Simulation summary

Within RPBE, a sheet of W2Te3S (remark: doubtful) is found to have a valence band maximum below the vacuum level of 4.53 eV.